Computed values

formula & symmetry & theory & result \\
\hline
KFeAlH6 & P312 & GW (G₀W₀@r²SCAN) & computed band gap 2.72 eV \\
monoclinic GeTeS$_4$ & #10 & r²SCAN+D3(BJ) & density 4.105 g/cm³; mean distance to the nearest neighbour 2.471 Å; lattice constant a 5.898 Å; lattice constant b 3.576 Å; lattice constant c 6.299 Å; β of the conventional cell 90.07 ° \\
orthorhombic ordered W$_{0.5}$Mo$_{0.5}$IrCo$_2$ & #38 & AM05 & net moment 0.20 μB per atom \\
Hf4Si2CN & P-3m1 & SOGGA & density of states within about 0.2 eV of the Fermi level 0.317 states/eV per atom \\